At the GGA-PBEsol level, the (001) surface of ScAu3 (Pmmn) (5.0 Å film) shows a work function of 4.67 eV.
At the TPSS level, a Mg_Pd (q = 0) center in rhombohedral Ag2 Mg4 Pd1 (R-3m) (28 atoms/cell) shows a density of states within about 0.4 eV of the Fermi level of 0.324 states/eV per atom.
According to HLE16, a V_O (q = 0) center (site 3 of 6) in triclinic Au1 I4 O12 Rb1 (P1) (36 atoms/cell) has a theoretical gap between filled and empty levels of 1.479 eV.
At the OFR2 level, a V_Bi (q = 0) center in monoclinic Bi2 Br1 S4 Sc1 (C2/m) (48 atoms/cell) shows a net spin moment of the cell of 1.006 μB.
At the HSE level, monoclinic Ca1 Cl1 O2 Y1 (C2/m) shows a volume of 19.0 Å³/atom.
At the LDA level, a (101)-oriented film of Ga1 Ru1 Sr1 (thickness ≈ 8 Å, indices referred to the ordered cell) (remark: doubtful) shows a density of states within about 0.2 eV of the Fermi level of 0.539 states/eV per atom.
At the LDA level, a Co_Rh center (next to 8 Al and 6 Rh) in orthorhombic Al3 Cu1 Rh4 (Pmmm) (1 out of 16) shows a density of states within about 0.4 eV of the Fermi level of 0.427 states/eV per atom.
At the HSE level, tetragonal Fr2 H4 Ni1 (I4/mmm) (remark: doubtful) shows a hole mass (harmonic mean over directions) of 8.020 m_e.